Q: What does PBEsol give for CoNi2Pd in R-3m?
A: The magnetization M is 0.85 μB per atom.

Task: estimate the HISS result for PdAuAgIn in I-4m2 (-2.4% biaxial strain in the (100) plane).
Answer: N(E) within ~0.2 eV of E_F 0.267 states/eV per atom, ⟨v_F⟩ 13.50 10⁵ m/s, elastic strain energy 7.155 meV/atom and average in-plane stress (σ_xx + σ_yy)/2 (tensile > 0) -3.334 GPa

Task: estimate the PBEsol result for Pb4STe3 in C2/m (remark: doubtful).
Answer: mean clamped-ion dielectric constant 27.16 and directionally averaged long-wavelength refractive index 5.211

Q: What does HSE06 give for Sr2As2O2Te3 in C2/m?
A: The average volume per atom is 25.7 Å³ per atom.